First-principles data

compound; system; functional; remark; result
Ge + Y system (two neutral atoms in free space); lowest electronic state found, classical scattering, repulsive part of the potential, vs. center-of-mass energy; scalar-relativistic PBE0; not checked against measurements; "momentum-transfer cross section at 100 eV 4.42 Å²; momentum-transfer cross section at 300 eV 2.68 Å²; momentum-transfer cross section at 1000 eV 1.44 Å²; momentum-transfer cross section at 3000 eV 0.766 Å²"
(110)-oriented Mo with a (2×1) superstructure of O in threefold hollows (one O per two surface Mo atoms); tetrakis(dimethylamido)hafnium adsorbed, surface cell area 1.12 nm², p = 10 Pa; transition-state theory on rev-vdW-DF2//r²SCAN+rVV10; "not checked against measurements; the adsorbed molecule has a nearly broken bond"; log10 of the equilibrium fractional coverage of the molecular (non-dissociated) precursor state at 250 °C, ignoring its reactions 0.0
process TiF4(PH3)(g) + e⁻ → TiF3(PH3)(g) + F⁺(g) + 2e⁻; -; r²SCAN-D4//ωB97X-D3(BJ); not checked against measurements; thermochemical threshold at 0 K 23.35 eV
amorphous Si3N4 with 4.3×10¹⁴ cm⁻² NH2 and 4.3×10¹⁴ cm⁻² NH; reaction N-H* + Mo(NMe2)4 → N-Mo(NMe2)3* + HNMe2 (Mo(NMe2)4 = tetrakis(dimethylamido)molybdenum), surface cell area 1.16 nm², p = 10 Pa; transition-state theory on rev-vdW-DF2//r²SCAN+rVV10; "this method missed its lab check on sticking probabilities; a structure isn't fully relaxed; its edge-sharing tetrahedra may be unusually reactive; one patch of a glass that a learned potential made; the slab has a lower form"; common logarithm of the rate coefficient for the reverse process (per second) at 250 °C 12.5
MoOI4 adspecies on the Si termination of tetragonal MoSi2(112); -; optB88-vdW//rev-vdW-DF2; "the same calculation in rev-vdW-DF2 missed its lab check on binding energies; the surface itself rearranges; some starts fell apart, so it may be short-lived"; "harmonic ΔG_ads at 200 °C, 10 Pa -2.66 eV; harmonic ΔG_ads at 300 °C, 10 Pa -2.37 eV; harmonic ΔG_ads at 400 °C, 10 Pa -2.08 eV"
magnesium-doped Hf0.5Zr0.5O2 in the polar Pca2_1 phase, Mg on 3.12% of cation sites with compensating V_O on 1.56% of O sites; in-plane cell vectors of the polar phase's (001) plane scaled by -1% biaxial strain, own orientation of lowest energy, one special quasi-random Zr16Hf15MgO63 cell; DFT (r2SCAN); not checked against measurements; relative energy (polar Pca2_1 film = 0) 0.0 meV per formula unit
amorphous In-Ga-Zn oxide (In:Ga:Zn = 5:1:6); "Zn atom (bonded to 4 O; 3.75 Å from the defect) at interstitial H (charge +1; as a hydroxyl; nearest metals Zn at 2.5 Å, Zn at 2.6 Å, In at 2.6 Å, In at 2.6 Å and In at 2.8 Å)"; DFT (r2SCAN); "not checked against measurements; a learned potential made the glass; without the cell's charged background, about 0.2 eV higher per unit of positive charge; with the core hole its sign may differ"; "Zn 1s binding energy shift in the initial-state approximation, relative to the Zn mean in the pristine film -0.02 eV; Zn 1s BE shift (initial state only, same atom, defective minus pristine) 0.10 eV"
interstitial O at the (101) twin boundary in MnP-type NiSi; one solute atom per 1.01 nm²; DFT (PBEsol); "not checked against measurements; the fracture surfaces are metastable"; free-surface minus interface segregation energy per solute atom (Rice-Wang, negative = embrittling), with the solute at its as-cleaved surface site -1.59 eV